When an F atom (bonded to Xe, and to Hf of the surface) of intact adsorbed XeF2 on bare monoclinic HfO2(-111) (coverage 0.76 per nm²) is calculated with r2SCAN on r2SCAN+rVV10 geometries (remark: at best metastable, as a reacted form is lower), the ground-state QTAIM charge of F is -0.67 e.